crystal  case  method  remark  theoretical doped-minus-undoped band gap difference using the host-like band edges [eV]
SiGe (F-43m) with Al replacing 1.56% of the Si atoms (3.7×10²⁰ cm⁻³)  periodically doped ordered alloy, neutral impurities, r2SCAN cell parameters from before doping, excluding SOC  TASK on r2SCAN geometries  the same calculation in HSE06 missed its lab check  -0.036
Re-substituted 2H-MoS$_{2}$ (P63/mmc, 12.5% of the Mo sublattice, 2.3×10²¹ dopants/cm³)  layered bulk crystal, periodic neutral dopants, pristine r2SCAN+rVV10 cell, no SOC  LAK on r2SCAN+rVV10 geometries  the same calculation in HSE06 missed its lab check  -0.015